Computed values

[transition-state theory on r²SCAN+rVV10 (no better than guessing on published processes)] bare TiN(100) substrate compared with an amorphous Si3N4 substrate exposing 4.3 NH2 and 4.3 NH sites per nm², initial uptake of tricarbonyl(trimethylenemethane)ruthenium after the inhibitor butylamine (100 Pa; a full layer wherever it stays), precursor at 10 Pa (remark: this method missed its lab check on sticking probabilities; first steps on ideal surfaces, not a film's selectivity; one patch of a glass that a learned potential made; the limits are for a further step that takes 1 s or no time; the slab has a lower form; this approach missed its lab check on selectivity; uptake on Si3N4 is rough; uptake on TiN(100) may be too low): log₁₀ of uptake rate on TiN(100) over Si3N4 (lower limit, 150 °C) = -36.8, log₁₀ of uptake rate on TiN(100) over Si3N4 (lower limit, 350 °C) = -25.6, upper end of the estimated range of log10 of the TiN(100)-to-Si3N4 uptake rate ratio at 150 °C = -32.8, upper end of the estimated range of log10 of the TiN(100)-to-Si3N4 uptake rate ratio at 350 °C = -21.5